Task: estimate the GGA-PBEsol result for Li2CdSnS4 in I-42m (-1.5% biaxial strain in the (001) plane).
Answer: lowest optical phonon frequency at Γ (imaginary shown as negative) 69.26 1/cm, average high-frequency dielectric constant 5.256, mean long-wavelength refractive index 2.293 and n_e − n_o -0.082

Q: What does GGA-PBEsol give for Ti2Pt2GeSi in R3m, No. 160?
A: The lowest optical phonon frequency at Γ (imaginary shown as negative) is 58.99 1/cm.